First-principles data

Calculations on MgCdZn2S4 [No. 6] ((001) in-plane biaxial strain of +3%) with DFT (PBE) yield an electron band mass of 0.18 m_e.
Calculations on a two-dimensional crystal of GeSb2Te4 with DFT (PBE) (remark: doubtful) yield an electron band mass of 0.10 m_e.
Calculations on In2GaAlO6 [No. 8] with DFT (PBEsol) yield an electron band mass of 0.21 m_e.
Calculations on ScBN2 [Cm] with r2SCAN meta-GGA yield an electron band mass of 1.01 m_e.